First-principles data

RPBE//rev-vdW-DF2 gives *NH3 → *NH2 + *H on Rh(111) predosed with oxygen to 11.9 atoms nm⁻² (1.01 nm² cell) (remark: not checked against measurements) a reaction energy for separately adsorbed reactants and products of 1.57 eV.
optB88-vdW//rev-vdW-DF2 predicts that the decomposition step of surface-bound cyclic C(CHCH)CHCHCHCH to cyclic C(CHC)CHCHCHCH plus adsorbed H on Al/Ru-terminated RuAl(110) (remark: not checked against measurements) has a reaction energy for separately adsorbed reactants and products of -0.02 eV.
RPBE//r2SCAN+rVV10 predicts that the etch step (*F)(*SbH)GaF2 → the surface without it + GaF3(g) (GaF3 leaving; once the site has reacted with 3 HF) on bare GaSb(110) (1.58 nm² cell) (remark: not checked against measurements) has a reaction energy including product desorption of 0.86 eV.
RPBE//rev-vdW-DF2 gives the reaction Al(N(CH3)2)Br2* → Al(N(CH3)2)Br* + Br* on Al-terminated D023-ZrAl3(110) (remark: this method puts whole depositions too far uphill) a reaction energy for separately adsorbed reactants and products of -0.22 eV.